Calculated properties

Compound & Symmetry & Case & Theory & Remark & Result & experiment \\
\hline
monoclinic ordered In$_{0.75}$Al$_{0.25}$N & No. 6 & - & HSE06 & - & computed lowest direct band-gap energy E$_{dir}$ 1.447 eV & - \\
matlockite-type BiOCl & - & - & PBE & - & electron band mass 0.39 m0 & - \\
WC-type TaN & - & ε$_{biax}$ = +1.5% in the (0001) plane & PBE & - & lowest optical-branch frequency at the BZ center (negative for an imaginary mode) 493.1 cm⁻¹ & - \\
AlBiO3 & R-3 & -1.2% biaxial strain in the (0001) plane & PBEsol+D3 & doubtful: it relaxed to a cell whose proportions differ from the given one's by over 8% & strain energy 2.225 meV atom⁻¹; mean biaxial stress (tension positive) -2.294 GPa & - \\
orthorhombic HfSiO$_4$ & No. 65 & under an applied pressure of 6 GPa & PBE & - & a-axis lattice constant 6.323 Å; b-axis lattice constant 6.502 Å; c-axis lattice parameter 2.952 Å; density 7.405 g/cm³; average nearest-neighbor distance ⟨d$_{NN}$⟩ 1.847 Å; average Hf-site bond length (6 nearest neighbors) 2.051 Å & HfSiO4 (hafnon, I41/amd) at ambient pressure: density 6.976 g/cm³ (X-ray) \\
Sc2Y2AlN5 & R3m & - & PBE & doubtful: the gap is so narrow that the bands may be crossed or inverted & computed lowest direct band-gap energy E$_{dir}$ 1.068 eV & - \\
monoclinic CaAu$_2$ZrS$_4$ & No. 7 & - & PBEsol & - & mean atomic volume 22.0 Å^3/atom & - \\
tetragonal PbTiO$_2$S & No. 123 & fixed CaTiO$_2$S cell & r2SCAN & - & average nearest-neighbor distance ⟨d$_{NN}$⟩ 2.202 Å; average Pb-site bond length (4 nearest neighbors) 2.738 Å & - \\